## Au(111) with 5.2 Cl per nm² on its terrace, etch step *AuCl2 + *Cl → AuCl3(g) (the Au is an adatom, and takes Cl from the terrace), 1.16 nm² cell
rev-vdW-DF2//r2SCAN+rVV10 results
remark: not checked against measurements
net reaction energy after product desorption: 3.03 eV
reaction energy excluding product desorption: 0.59 eV
reaction energy of the product desorption step: 2.44 eV

## amorphous HfO₂ with 6.7 OH/nm², reaction O-H* + Hf(NMe2)4 → O-Hf(NMe2)3* + HNMe2 (Hf(NMe2)4 = tetrakis(dimethylamido)hafnium) at a full inhibitor layer of butylphosphonic acid (bound by BuPO3H2 + OH* → PC4H10O3* + H2O; 3.3 per nm²), less one molecule per cell,, A = 1.19 nm² per cell
rev-vdW-DF2//r2SCAN+rVV10 results
remark: not checked against measurements; one patch of a glass that a learned potential made; other bonds change too
ΔE_rxn (separated reactants → adsorbed products): -2.33 eV
reaction energy from the separated reactants to the separated products: -2.26 eV

## non-crystalline As₂Se₃, reaction As-Se + H2O → As-OH + H-Se of one molecule with one As-Se bond, at a typical As–Se–As linkage of 98°, breaking bond 2.43 Å, target As bonded to 3 Se, leaving Se to 2 As
r2SCAN+rVV10 results
remark: barely checked against measurements; a learned potential made the glass; probably about 0.2 eV too low, to judge by coupled cluster on molecules
energy of the activated complex relative to the free gas and the bare glass: 1.27 eV
activation energy Ea from the lowest-energy pre-reaction state at the bond: 1.57 eV

## amorphous InGaZnO4, O atom (bonded to 1 In, 1 Ga and 2 Zn; to 1 In, 2 Ga and 1 Zn without the defect; 2.34 Å from the defect) at an O vacancy holding one H (charge -1; as H on metal; the missing O was bonded to 1 In, 1 Ga and 2 Zn; nearest metals Zn at 1.9 Å, Zn at 2.1 Å, In at 2.7 Å, Ga at 2.7 Å and Zn at 3.1 Å)
r2SCAN meta-GGA results
remark: such values missed their lab check; a learned potential made the glass; metals trap two of the electrons, and in HSE06 such forms are almost never as stable as charge +1
electric quadrupole coupling constant C_Q of the O-17 nucleus: 3.44 MHz
ηQ: 0.68

## HfF + O channel of gas-phase HfOF dissociation
PBE0-D3(BJ)//ωB97X-D3(BJ) results
remark: not checked against measurements
ΔE_diss(0 K): 7.29 eV

## transition state of the gas-phase reaction Hf(CH3)2Cp2 + Si(OH)2(OSiH3)2 → Hf(OSi(OH)(OSiH3)2)(CH3)Cp2 + CH4, singlet path; second reactant: a molecular model of a geminal silanol; surface modeled: silica
ωB97X-D3(BJ) results
breaking Hf–C bond length: 2.51 Å
order of the breaking hafnium-carbon bond from Mayer analysis: 0.72
breaking H–O bond length: 1.07 Å
order of the breaking hydrogen-oxygen bond from Mayer analysis: 0.59
r(Hf–O) for the bond being formed: 2.33 Å
Mayer's bond order for the nascent hafnium-oxygen bond: 0.32

## a-InGaZnO (In:Ga:Zn = 1:3:2), O atom (bonded to 1 In and 2 Ga; 3.45 Å from the defect) at an O vacancy (charge +2; the missing O was bonded to 2 In, 1 Ga and 1 Zn; nearest metals Ga at 2.1 Å, In at 2.3 Å, Zn at 2.5 Å, In at 2.7 Å and Ga at 3.6 Å)
LAK on r2SCAN geometries results
remark: such values missed their lab check; a learned potential made the glass; includes a lasting rearrangement of the glass
electric quadrupole coupling constant C_Q of the O-17 nucleus: 4.66 MHz

## gaseous methanesulfonic acid (MeSO3H), O atom (bonded to H and S), isolated molecule
RPBE ΔSCF on r2SCAN+rVV10 geometries results
O 1s CEBE (vs. vacuum, calibrated to one measured line): 540.11 eV
O 1s binding energy shift relative to O bonded to 2 H in gas-phase H₂O: 0.21 eV

## gas-phase dissociative ionization e⁻ + ZnH(NEt2) → ZnH⁺ + NEt2 + 2 e⁻
CCSD(T)//ωB97X-D3(BJ) results
remark: not checked against measurements
thermochemical onset at 0 K: 11.15 eV

## the gas-phase dissociative electron attachment e⁻ + TiCl2(OtBu) → TiCl(OtBu) + Cl⁻
r2SCAN-D4//ωB97X-D3(BJ) results
remark: not checked against measurements
thermochemical onset at 0 K: 1.34 eV

## Ga,Ta-codoped polar orthorhombic Hf₀.₅Zr₀.₅O₂ (Pca2₁) with 12.5% Ga and 12.5% Ta on the cation sites, stress-free, one Hf₁₂Zr₁₂Ga₄Ta₄O₆₄ SQS, homogeneous ferroelectric reversal, oxygen shifting across the cation planes via the Pbcm phase
DFT-LDA results
remark: the same calculation in r2SCAN+rVV10 missed its lab check; real films switch at far lower fields
intrinsic coercive field for forward switching, from the steepest slope of the energy path: 13.8 MV/cm
theoretical intrinsic coercivity from the steepest slope of the polarization-reversal path, backward: 13.9 MV/cm

## gas-phase abstraction Ru(C2H5)Cp(CO)2 + NH2 → Ru(C2H4)Cp(CO)2 + NH3
r2SCAN-D4//ωB97X-D3(BJ) results
remark: the same calculation in ωB97M-V missed its lab check on activation energies
ΔH‡(298 K) relative to separated reactants on the doublet surface: -2.2 kJ mol⁻¹

## gas-phase reaction [InH2(NH2)]2 → 2 InH2(NH2)
ωB97M-V//PBE0-D3(BJ) results
remark: not checked against measurements
heat of dissociation at 298 K: 206.1 kJ mol⁻¹
reaction Gibbs energy, ΔrG, at T = 298 K and p = 1 bar: 147 kJ mol⁻¹
reaction Gibbs energy, ΔrG, at T = 500 K and p = 1 bar: 107 kJ mol⁻¹
reaction Gibbs energy, ΔrG, at T = 700 K and p = 1 bar: 67 kJ mol⁻¹

## (111)-stacked superlattice of perovskite-structured SrTiO₃ and CaTiO₃, 1/3 cation-plane stacking, zero stress, P21 symmetry, pseudocubic a ≤ b ≤ c
r2SCAN+rVV10 results
remark: not checked against measurements; functionals disagree on how polar it is; omits the quantum motion that keeps real SrTiO3 non-polar
mean polar off-centring of titanium along the a axis: 0.000 Å
mean Ti polar displacement along the b axis: 0.028 Å
average c-axis polar displacement of titanium atoms: 0.028 Å

## gaseous N2O, name: nitrous oxide
ωB97M-V//ωB97X-D3(BJ) results
ground-state spin multiplicity (2S + 1): 1

## Ir in place of one Mo atom 3.1 Å below the Si-terminated tetragonal MoSi2(112) surface
BEEF-vdW on rescaled rev-vdW-DF2 geometries results
remark: the same calculation in rev-vdW-DF2 missed its lab check on pure metals
energy to replace one molybdenum atom with iridium using the elemental solids as reservoirs: 0.24 eV
segregation energy relative to the equivalent site 5.0 Å below the surface (negative if this site is favored): -0.22 eV

## electron-induced dipolar dissociation of gaseous CF₂Cl₂ into Cl⁻ and CF₂Cl⁺
ωB97M-V//ωB97X-D3(BJ) results
remark: not checked against measurements
thermochemical onset at 0 K: 8.31 eV

## SiH₄ adsorption on Ni-terminated δ-Ni₂Si(100), axes ordered b < a < c
r2SCAN+rVV10//rev-vdW-DF2 results
remark: the same calculation in rev-vdW-DF2 missed its lab check
binding energy to the surface (negative if bound): -2.01 eV

## alpha-Al2O3 [R-3c], Zr on Al's site, charge 0, spin 1/2, about C1 symmetry, nucleus: Al with 6 O at 1.84 to 1.97 Å, 3.57 Å from the atom with the most spin
r2SCAN on HSE06 geometries results
remark: the isotropic part lacks core polarization
isotropic component of the aluminum-27 hyperfine interaction: 4.43 MHz
axial part b of the aluminum-27 hyperfine interaction (A∥ = A_iso + 2b): 0.56 MHz

## cubic aluminum [Fm3̄m, cubic], 90° Lomer dislocation, Burgers vector 1/2⟨110⟩, line along ⟨110⟩, glide plane (001), core structure: spread on (001), dipole array with cores 42 Å apart
r2SCAN on PBEsol geometries results
remark: not checked against measurements
dislocation energy per unit length, including core and elastic contributions: 0.935 eV/Å

## Cl-covered Si(001)-2×1, strained by −3.0% in its plane, reaction GeH4(g) + Cl* → H* + GeH3Cl(g) (exchange with a surface group; the two bonds swap partners) at a surface Si atom, 2.22 nm² cell
rev-vdW-DF2//r2SCAN+rVV10 results
remark: not checked against measurements; includes a rearrangement after desorption
E_des (product): -0.27 eV

## bare tungsten(110), reaction [CH2O]* + Mo(NtBu)2(NMe2)2 → NMe2* + [CH2O]Mo(NtBu)2(NMe2)* (Mo(NtBu)2(NMe2)2 = bis(tert-butylimido)bis(dimethylamido)molybdenum) at a full inhibitor layer of trimethoxy(propyl)silane (bound by Si(nPr)(OMe)3 → SiC5H13O2* + CH2O* + ½ H2; 2.0 per nm²), A = 1.48 nm² per cell
r2SCAN+rVV10 results
remark: not checked against measurements; an unconfirmed saddle
apparent activation energy relative to the separated reactants: 1.60 eV
activation energy from the adsorbed state: 2.49 eV

## amorphous Ga₂O₃ (a-Ga₂O₃), O atom (bonded to 3 Ga; 3.03 Å from the defect) at interstitial H (charge +1; as a hydroxyl; nearest metals Ga at 2.4 Å, Ga at 2.5 Å, Ga at 2.6 Å, Ga at 2.6 Å and Ga at 2.7 Å)
r2SCAN meta-GGA results
remark: not checked against measurements; a learned potential made the glass; without the cell's charged background, about 0.2 eV higher per unit of positive charge; with the core hole its sign may differ
ΔEB(O 1s, initial state) with respect to the pristine-film O average: 0.24 eV
O 1s binding energy shift in the initial-state approximation, relative to the same atom without the defect: 0.11 eV

## the bcc Mo(110) / 7.8 N atoms per nm² / fcc Cu(111) junction, listed from the bottom up, matched at 11:14 surface cells, strained by up to 1.7%, each crystal's close-packed rows turned from the last one's by 4°
r2SCAN meta-GGA results
remark: this method missed its lab check; an idealized interface
interface-stack work of separation, weakest plane: 2.03 J m-2